We ran ωB97M-V//r²SCAN+rVV10 with a CCSD(T) cluster correction on the reaction SiH2Cl2(g) + Cl* → H* + SiHCl3(g) (exchange with a surface group; the two bonds swap partners) at a surface Ge atom on Cl-covered Ge(001)-2×1 (2.56 nm² cell) (remark: not checked against measurements) and found that its transition-state energy relative to the adsorbed state is 1.50 eV, its transition-state energy relative to the separated reactants is 1.22 eV, its Ea,rev (from adsorbed products) is 1.84 eV and its energetic span δE, max(Ej − Ei) with state j after state i, desorption included is 1.50 eV.
We ran RPBE on N diffusion in bulk hcp Ti (remark: the same calculation in r2SCAN missed its lab check) and found that its migration barrier of interstitial N is 2.30 eV.
When In(CH3)3 on bare Ag(111) (coverage 0.87 per nm², intact) is calculated with r²SCAN+rVV10, the shortest bond from adsorbate In to surface Ag is 3.02 Å and the largest Δd(In-C) on adsorption is 0.038 Å.
When an O atom (in CoHO2; bonded to O and Co; accepting an H bond from O) of the adsorbed product of the step O-Co(C5H5)* + H2O2 → O-Co(OOH)* + CpH (earlier: CoCp2 binds at O-H and loses Cp as CpH) on α-cristobalite SiO2(101) with 4.9 single silanols per nm² (coverage 0.61 per nm²) is calculated with r²SCAN on r²SCAN+rVV10 geometries (remark: the product may have lower forms), the Bader atomic charge q(O) in the electronic ground state is -0.58 e, the final-state Bader charge of O, including the core-hole charge is -0.32 e, the ground-state spin moment on the oxygen atom is 0.15 μ_B, the O atomic spin moment (core-hole state) is 0.04 μ_B and the adsorbate Bader electron gain in the core-hole state (overstates charge transfer) is 0.32.